At the r2SCAN meta-GGA level, Sm3NbO7 (P21/c) shows a density of 6.73 g/cm³ and an energy above competing phases of 51 meV/atom.
At the r2SCAN with the gap of HSE06, with independent particles level, SrSbO3 (P21/c) shows a film's extinction coefficient k at 365 nm of 1.27 and a film's refractive index n at 365 nm of 2.22.